Simulation summary

Q: What does r2SCAN ΔSCF give for a Ta atom (bonded to 2 O at 1.97 to 2.10 Å and 4 N at 2.00 to 2.16 Å; bonded to the added N; 0.6 Å outside the electrode's outer plane) at interstitial N (1.6 Å into the amorphous HfO2 from the electrode's outer plane) in a stack of amorphous HfO2 between TaN(001) electrodes with 4.8 more O per nm² (remark: atoms' shifts narrowly missed their lab check; one small model of the interface; the stack has a lower, rebuilt form; includes a wider rearrangement of the stack)?
A: The defect-induced shift in the Ta 4f binding energy of the same atom is -0.49 eV.

Q: What does r2SCAN ΔSCF give for Ta on Hf's site next to a vacancy of Zr in HfZrO4 (space group Pc) (polar orthorhombic phase, Hf and Zr in alternate (001) planes, charge -1, atom: Ta with 7 O at 1.90 to 2.29 Å, part of the defect) (remark: such values missed their lab check, which had only other elements; the frozen core may make Ta's shifts 10 to 20% too large)?
A: The Ta 4f core-level shift with respect to Ta_Hf in the +1 charge state is -0.66 eV, the initial-state component of the Ta 4f XPS chemical shift, referenced to tantalum substituting for hafnium in the +1 charge state is -0.68 eV and the final-state screening term in ΔEB(Ta 4f) relative to Ta_Hf(q = +1) is 0.02 eV.

Q: What does r2SCAN ΔSCF give for a hydrogen interstitial defect paired with a tantalum atom occupying a molybdenum lattice site in 2H-molybdenum disulphide (space group P63/mmc) (2H polytype, at the measured lattice, charge 0, atom: Ta with 1 H at 1.92 Å and 6 S at 2.42 to 2.47 Å, part of the defect) (remark: such values missed their lab check, which had only other elements; the frozen core may make Ta's shifts 10 to 20% too large)?
A: The Ta 4f core-level shift with respect to Ta_Mo in the -1 charge state is 0.70 eV, the initial-state component of the Ta 4f XPS chemical shift, referenced to tantalum substituting for molybdenum in the -1 charge state is 0.66 eV and the final-state screening term in ΔEB(Ta 4f) relative to Ta_Mo(q = -1) is 0.04 eV.

Q: What does r2SCAN ΔSCF give for a tantalum atom occupying a hafnium lattice site paired with a carbon atom occupying an oxygen lattice site in monoclinic hafnia (charge -1, on the O site with 4 Hf at 2.14 to 2.25 Å, atom: Ta with 1 C at 1.96 Å and 6 O at 2.02 to 2.28 Å, part of the defect) (remark: such values missed their lab check, which had only other elements; the frozen core may make Ta's shifts 10 to 20% too large)?
A: The Ta 4f core-level shift with respect to Ta_Hf in the +1 charge state is -2.12 eV, the initial-state component of the Ta 4f XPS chemical shift, referenced to tantalum substituting for hafnium in the +1 charge state is -1.79 eV and the final-state screening term in ΔEB(Ta 4f) relative to Ta_Hf(q = +1) is -0.33 eV.